Simulation summary

Crystal  Space group  Method  Remark  ΔE_mix vs. Fd-3m ZnAg and Fd-3m ZnCu [meV per atom]
Zn2CuAg  Imma, no. 74  DFT (LDA)  doubtful: the cell and its end members may not have kept one structure  29.69